Task: estimate the HSE result for C10H14ClNO3 in P21.
Answer: calculated minimum direct band gap 4.72 eV and calculated band gap including spin-orbit coupling 4.72 eV

Task: estimate the HSE result for YMnAlS4 in Imma.
Answer: calculated minimum direct band gap 1.51 eV

Q: What does HSE give for C8H20N4P2S2 in P21/c?
A: The calculated minimum direct band gap is 3.89 eV and the calculated band gap including spin-orbit coupling is 3.84 eV.

Q: What does r²SCAN give for La3Mg2RuO9 in P21/c?
A: The calculated minimum direct band gap is 1.48 eV.

Task: estimate the HSE result for Bi4MgO9 in P2/c.
Answer: calculated minimum direct band gap 2.56 eV, calculated band gap including spin-orbit coupling 2.39 eV and calculated SOC-corrected minimum direct gap 2.57 eV

Task: estimate the HSE result for Ce4PaS10 in I4/m.
Answer: calculated minimum direct band gap 1.10 eV

Q: What does HSE give for Sr2CrO3Br in P4/nmm?
A: The calculated minimum direct band gap is 3.81 eV.

Q: What does HSE give for SrPuO2I in P21/m?
A: The calculated minimum direct band gap is 2.92 eV.

Task: estimate the HSE result for COSCl2 in P21/c.
Answer: calculated minimum direct band gap 4.38 eV and calculated band gap including spin-orbit coupling 4.30 eV

Task: estimate the HSE result for Y2OBr3 in C2/m.
Answer: calculated minimum direct band gap 1.55 eV and calculated band gap including spin-orbit coupling 1.47 eV

Task: estimate the HSE result for CsCaVO4 in P21/m.
Answer: calculated minimum direct band gap 5.68 eV and calculated band gap including spin-orbit coupling 5.64 eV

Task: estimate the HSE result for C2H3KN10O3 in P21/c.
Answer: calculated minimum direct band gap 4.38 eV and calculated band gap including spin-orbit coupling 4.31 eV